Calculated properties

Crystal  Case  Theory  Remark  Gallium-71 quadrupolar coupling C_Q [MHz]
amorphous InGaZnO4  Ga atom (bonded to 4 O; 3.91 Å from the defect) (the higher in coupling of 2 such) at an O vacancy (charge 0; the missing O was bonded to 2 Ga and 1 Zn; nearest metals Ga at 1.6 Å, Ga at 1.6 Å, Zn at 2.0 Å, Zn at 3.8 Å and In at 3.8 Å)  HSE06 on r2SCAN geometries  such values missed their lab check; a learned potential made the glass  12.1